Calculated properties

Sr2Bi2Se5 (space group P-3m1); rev-vdW-DF2; lowest q = 0 optical phonon frequency ν_opt (minus sign if imaginary) 27.35 cm^-1
tetragonal Ta₂VC₃ (space group No. 139); PET-OMat-S (machine-learned potential); lowest q = 0 optical phonon frequency ν_opt (minus sign if imaginary) 129.1 cm^-1
rhombohedral In₄P₃Sb (space group No. 160); PBEsol; lowest q = 0 optical phonon frequency ν_opt (minus sign if imaginary) 29.91 cm^-1
tetragonal HgZn₃S₄ (space group No. 115), +2.4% (001) biaxial strain, out-of-plane dimension fixed; CHGNet 0.3.0 (machine-learned potential); lowest q = 0 optical phonon frequency ν_opt (minus sign if imaginary) 31.72 cm^-1
orthorhombic InS; PBEsol; lowest q = 0 optical phonon frequency ν_opt (minus sign if imaginary) 42.06 cm^-1; mean electronic dielectric constant ε∞ 10.40; directionally averaged long-wavelength refractive index 3.224
rhombohedral AlBAs₂ (space group No. 160); LDA; lowest q = 0 optical phonon frequency ν_opt (minus sign if imaginary) 85.65 cm^-1
trigonal CuGaSeTe (space group No. 156); PET-MAD-S 1.6 (machine-learned potential); lowest q = 0 optical phonon frequency ν_opt (minus sign if imaginary) 46.76 cm^-1
trigonal SiSe₂ (space group No. 152), +1% (0001) biaxial strain, out-of-plane dimension fixed; PBEsol; lowest q = 0 optical phonon frequency ν_opt (minus sign if imaginary) 28.45 cm^-1
ZrSeTe, nanosheet; PBE; lowest q = 0 optical phonon frequency ν_opt (minus sign if imaginary) 65.98 cm^-1
cubic VC, +2% biaxial strain parallel to (001); r2SCAN; lowest q = 0 optical phonon frequency ν_opt (minus sign if imaginary) 467.7 cm^-1
orthorhombic TaNbSb₂ (space group No. 44); PBE; lowest q = 0 optical phonon frequency ν_opt (minus sign if imaginary) 100.8 cm^-1
orthorhombic PdFe₂Pt₄Ni₅ (space group No. 25); MACE-MPA-0 (machine-learned potential); lowest q = 0 optical phonon frequency ν_opt (minus sign if imaginary) 67.59 cm^-1